DFT results

* a-InGaZnO$_{4}$ (cooling rate 270 K/ps), In atom (neighbours O at 2.07, 2.13, 2.21, 2.29, 2.39 and 2.51 Å; nearest metal Ga at 3.08 Å; 4.06 Å from the defect) at an O vacancy (charge +1; the missing O was bonded to 2 In and 1 Ga; nearest metals Ga at 1.3 Å, In at 2.3 Å, In at 3.0 Å, Zn at 3.1 Å and Zn at 3.6 Å): DFT (r2SCAN) (remark: a learned potential made the glass; it may ionize in a larger cell; this form is never the stable one in HSE06) net s spin on the atom (in its PAW sphere) 0.008 electrons, net p spin on the atom (in its PAW sphere) 0.002 electrons, net d spin on the atom (in its PAW sphere) 0.000 electrons
* gaseous WF2Cl3⁻, anion of: trichlorodifluorotungsten: ωB97M-V//ωB97X-D3(BJ) ground-state spin multiplicity 3
* amorphous In-Zn mixed oxide with a molar In-to-Zn ratio of 1:2, O atom (bonded to 5 Zn; 3.59 Å from the defect) at interstitial H (charge +1; as a hydroxyl; nearest metals Zn at 2.4 Å, Zn at 2.6 Å, Zn at 2.6 Å, Zn at 2.6 Å and Zn at 2.7 Å): LAK on r2SCAN geometries (remark: such values missed their lab check; a learned potential made the glass; the structure isn't a minimum in HSE06) quadrupole coupling C_Q of ¹⁷O 1.75 MHz
* alpha-quartz silica, vacancy-sulfur pair ($\mathrm{V_{O}}$–$\mathrm{S_{O}}$), net spin 1 μB at charge -1 and 0 μB at charge -2, in a metastable form at charge -2: hybrid DFT (HSE06) (remark: the same atoms are lower as another defect; one charge would lose its carrier to a band) transition level above valence band (-1/-2) 7.87 eV, transition level below conduction band (-1/-2) -0.04 eV
* amorphous In-Ga-Zn oxide (In:Ga:Zn = 1:3:2), Zn atom (neighbours O at 1.91, 1.97, 2.00 and 2.31 Å; nearest metal Ga at 2.82 Å; 2.06 Å from the defect) at an O vacancy (charge +1; the missing O was bonded to 2 Ga and 1 Zn; nearest metals Ga at 1.8 Å, Ga at 1.8 Å, Zn at 2.1 Å, Ga at 2.9 Å and Zn at 3.5 Å): LAK on r2SCAN geometries (remark: a learned potential made the glass; this form is never the stable one in HSE06) net s spin on the atom (in its PAW sphere) -0.004 electrons, net p spin on the atom (in its PAW sphere) 0.009 electrons, net d spin on the atom (in its PAW sphere) 0.015 electrons
* am-Ga$_{2}$O$_{3}$, Ga atom (with a share of the trapped electrons; neighbours O at 1.96, 1.98, 2.01 and 2.16 Å; nearest metal Ga at 2.49 Å; 2.76 Å from the defect) at interstitial H (charge -1; as a hydroxyl; nearest metals Ga at 2.6 Å, Ga at 2.6 Å, Ga at 2.8 Å, Ga at 2.8 Å and Ga at 2.9 Å): r2SCAN ΔSCF (remark: not checked against measurements; a learned potential made the glass; metals trap two of the electrons, and in HSE06 such forms are almost never as stable as charge +1; without the cell's charged background, about 0.2 eV higher per unit of positive charge) core-level Ga 2p binding-energy shift (relative to its element's mean in the defect-free film) -0.41 eV
* Rh$_{3}$Te$_{2}$ in Cmcm, r2SCAN structure, axes a < c < b: PBEsol + Boltzmann transport with a constant relaxation time (remark: the same calculation in r2SCAN missed its lab check on Hall coefficients for a constant mean free path; the mean Hall coefficient's sign depends on the scattering that is assumed; so anisotropic that a polycrystal's value can lie far from the mean) ordinary weak-field Hall coefficient at 295 K (negative if electron-like) (field along a) -4.32 ×10⁻¹⁰ m³/C, ordinary weak-field Hall coefficient at 295 K (negative if electron-like) (field along b) 3.51 ×10⁻¹⁰ m³/C, ordinary weak-field Hall coefficient at 295 K (negative if electron-like) (field along c) 1.86 ×10⁻¹⁰ m³/C, ordinary weak-field Hall coefficient at 295 K (negative if electron-like) (averaged over directions) 0.349 ×10⁻¹⁰ m³/C
* the intermediate in the aqueous cleavage of the Si-O bond of Si(OH)3-OSiF3 (a cluster model of SiO2) by F⁻, 3 further explicit waters, etchant at 1 mol/L, associative path; at this point: adduct: ωB97M-V/SMD//B3LYP-D4 Si-O Wiberg bond order (bond to the leaving group) 0.49, intrinsic atomic orbital charge on the central Si 1.92 e, intrinsic atomic orbital charge on the leaving O -1.04 e, Si-F Wiberg bond order (new bond) 0.48